First-principles data

[PBE] CsCl-type GdRh, pressurized to 4 GPa (remark: doubtful): average DOS within approximately ±0.2 eV of the Fermi level = 0.615 states/eV per atom, average v_F = 4.346 10⁵ m/s
[LDA] trigonal SnPt2Se6 in P-3m1, no. 164, (0001) plane strained biaxially by +1%: average DOS within approximately ±0.2 eV of the Fermi level = 0.148 states/eV per atom
[PBE] RuWO5 in I4mm: average DOS within approximately ±0.2 eV of the Fermi level = 0.718 states/eV per atom, maximum local spin moment = 0.028 μB
[r²SCAN] hexagonal Zn2InAs in P63/mmc, no. 194, pressurized to 2 GPa: average DOS within approximately ±0.2 eV of the Fermi level = 0.318 states/eV per atom
[optB86b-vdW] rhombohedral ordered Hf0.2Zr0.4Ti0.4N in R3m, no. 160, (0001) plane strained biaxially by +2.4%: average DOS within approximately ±0.2 eV of the Fermi level = 0.361 states/eV per atom
[PBE] orthorhombic Mn3SeTe2 in Imm2, no. 44: average DOS within approximately ±0.2 eV of the Fermi level = 0.372 states/eV per atom, spin polarisation in the vicinity of the Fermi level = -38.35 %, maximum local spin moment = 4.796 μB
[rev-vdW-DF2] trigonal Ge2VSbTe5 in P3m1, no. 156, uniaxially strained by +0.5% along [11-20]: average DOS within approximately ±0.2 eV of the Fermi level = 0.445 states/eV per atom, spin polarisation in the vicinity of the Fermi level = 90.35 %, maximum local spin moment = 2.109 μB, strain energy = 0.116 meV atom⁻¹, uniaxial stress σ (positive in tension) = 0.304 GPa
[PBEsol] NiAs-type CrTe in P63/mmc, +2.25% shear strain between [11-20] and [0001]: average DOS within approximately ±0.2 eV of the Fermi level = 0.572 states/eV per atom, average v_F = 3.717 10⁵ m/s, spin polarisation in the vicinity of the Fermi level = 41.25 %, maximum local spin moment = 3.667 μB [measured: unstrained CrTe (NiAs type, P63/mmc): ordered moment = 2.45 μB (for Cr)]
[PBE] C11b NbSi2 in I4/mmm, no. 139, (001) plane strained biaxially by +1%: average DOS within approximately ±0.2 eV of the Fermi level = 0.326 states/eV per atom, average v_F = 6.592 10⁵ m/s, strain energy = 2.920 meV atom⁻¹, mean biaxial stress (tension positive) = 3.257 GPa
[PBE] MnP-type PdGe in Pnma, no. 62, uniaxially strained by -1.5% along [001] (remark: doubtful: the k-mesh, or the interpolation on it, may be too coarse): average DOS within approximately ±0.2 eV of the Fermi level = 0.247 states/eV per atom
[PBEsol] trigonal ordered In0.5Ga0.5P0.5Sb0.5 in P3m1, no. 156, (0001) plane strained biaxially by +2%: average DOS within approximately ±0.2 eV of the Fermi level = 0.142 states/eV per atom, strain energy = 6.524 meV atom⁻¹, mean biaxial stress (tension positive) = 1.952 GPa, average v_F = 3.199 10⁵ m/s
[rev-vdW-DF2] monoclinic TiSnP2I2 in Pm, no. 6: average DOS within approximately ±0.2 eV of the Fermi level = 0.419 states/eV per atom
[PBE+D3(BJ)] trigonal TiReSSe3 in P3m1, no. 156: average DOS within approximately ±0.2 eV of the Fermi level = 0.633 states/eV per atom, spin polarisation in the vicinity of the Fermi level = 10.11 %, maximum local spin moment = 0.255 μB
[LDA] trigonal Ga2NP in P3m1, no. 156: average DOS within approximately ±0.2 eV of the Fermi level = 0.083 states/eV per atom
[PBE] trigonal HfSi3C2Ge2 in P3m1, no. 156, pressurized to 15 GPa: average DOS within approximately ±0.2 eV of the Fermi level = 0.252 states/eV per atom
[PBEsol] trigonal Hf5TaC4 in P-3m1, no. 164 (remark: doubtful: the k-mesh, or the interpolation on it, may be too coarse): average DOS within approximately ±0.2 eV of the Fermi level = 0.362 states/eV per atom
[LDA] hexagonal ordered TiSi0.5Ge0.5 in P-6m2, no. 187, (11-20) plane strained biaxially by -1% (remark: doubtful): average DOS within approximately ±0.2 eV of the Fermi level = 0.468 states/eV per atom
[PBE] orthorhombic V2S5 in Cmmm, no. 65, pressurized to 0.5 GPa (remark: doubtful): average DOS within approximately ±0.2 eV of the Fermi level = 0.515 states/eV per atom, spin polarisation in the vicinity of the Fermi level = 15.52 %
[PBE] monoclinic RuRh in C2/m, no. 12: average DOS within approximately ±0.2 eV of the Fermi level = 1.184 states/eV per atom, average v_F = 4.973 10⁵ m/s, direction-averaged Drude plasma frequency = 8.378 eV, direction-averaged ρλ = 4.197 10⁻¹⁶ Ω m²
[PBE+SOC] orthorhombic Pt3Ag in Cmmm, no. 65: average DOS within approximately ±0.2 eV of the Fermi level = 0.880 states/eV per atom
[r²SCAN] cubic SrCdDySbO6 in F-43m, no. 216: average DOS within approximately ±0.2 eV of the Fermi level = 0.555 states/eV per atom, spin polarisation in the vicinity of the Fermi level = -91.41 %, maximum local spin moment = 5.006 μB
[RPBE] tetragonal TiAl in P4/nmm, no. 129, uniaxially strained by +2% along [110]: average DOS within approximately ±0.2 eV of the Fermi level = 0.991 states/eV per atom, uniaxial stress σ (positive in tension) = 1.430 GPa
[r²SCAN] ThNi2P2 in P4/nmm, +0.75% biaxial strain in the (100) plane: average DOS within approximately ±0.2 eV of the Fermi level = 0.418 states/eV per atom, strain energy = 1.264 meV atom⁻¹, mean biaxial stress (tension positive) = 1.810 GPa
[PBE+D4] trigonal Ga3NAs2 in P3m1, no. 156, uniaxially strained by -1% along [0001]: average DOS within approximately ±0.2 eV of the Fermi level = 0.101 states/eV per atom
[r²SCAN] tetragonal CoPd3 in P4/mmm, no. 123, pressurized to 8 GPa: average DOS within approximately ±0.2 eV of the Fermi level = 0.828 states/eV per atom, average v_F = 4.498 10⁵ m/s, spin polarisation in the vicinity of the Fermi level = -61.99 %, maximum local spin moment = 2.171 μB [measured: CoPd3 (phase not stated) at ambient pressure: ordered moment = 1.92 μB (for Co, neutron diffraction)]
[PBEsol] Ru, (11-20) plane strained biaxially by -3.6%: average DOS within approximately ±0.2 eV of the Fermi level = 0.742 states/eV per atom, average v_F = 6.869 10⁵ m/s, strain energy = 86.74 meV atom⁻¹, mean biaxial stress (tension positive) = -29.41 GPa
[PBE] CoNiGeSi in Pmn21, -1.5% uniaxial strain along [100]: average DOS within approximately ±0.2 eV of the Fermi level = 0.382 states/eV per atom
[PBEsol] tetragonal La2RuAlO6 in P4/mmm, no. 123, pressurized to 3 GPa: average DOS within approximately ±0.2 eV of the Fermi level = 0.341 states/eV per atom, spin polarisation in the vicinity of the Fermi level = -7.55 %, maximum local spin moment = 0.161 μB
[PBEsol] orthorhombic InAlNSb in Pmm2, no. 25: average DOS within approximately ±0.2 eV of the Fermi level = 0.289 states/eV per atom, Hill shear modulus = 26.42 GPa, E_Hill = 71.16 GPa
[PBE] monoclinic Pt3NiGeSi3 in Pm, no. 6, (001) plane strained biaxially by -0.8%: average DOS within approximately ±0.2 eV of the Fermi level = 0.304 states/eV per atom, strain energy = 1.512 meV atom⁻¹, mean biaxial stress (tension positive) = -1.894 GPa
[rSCAN] hexagonal LaPt5 in P6/mmm, no. 191 (remark: doubtful): average DOS within approximately ±0.2 eV of the Fermi level = 0.695 states/eV per atom
[r²SCAN] monoclinic ordered Hf0.25Ti0.75C in C2/m, no. 12: average DOS within approximately ±0.2 eV of the Fermi level = 0.127 states/eV per atom